Formula	Space group	Case	Theory	Remark	Result
wurtzite AlN	P63mc	B on Al's site next to Ge on Al's site, charge 0, spin 1/2, about C1 symmetry, nucleus: Al with 4 N at 1.85 to 1.90 Å, 3.24 Å from the atom with the most spin	HSE06	this charge is never the stable one	²⁷Al quadrupolar coupling constant 2.10 MHz; electric field gradient asymmetry parameter 0.55; site spin magnetisation (Voronoi-cell integration) 0.020 electrons; local s-channel spin population (PAW-sphere projection) 0.004 electrons; Np↑ − Np↓ in the atom's PAW sphere 0.005 electrons; atomic d spin population ρd (PAW sphere) 0.003 electrons
α-Al2O3	R-3c	Sc_Al center, charge +1, spin 1/2, about C1 symmetry, nucleus: Al with 6 O at 1.84 to 1.97 Å, 1.92 Å from the atom with the most spin	r2SCAN on HSE06 geometries	the sign means little, as η is near 1	²⁷Al quadrupolar coupling constant 2.16 MHz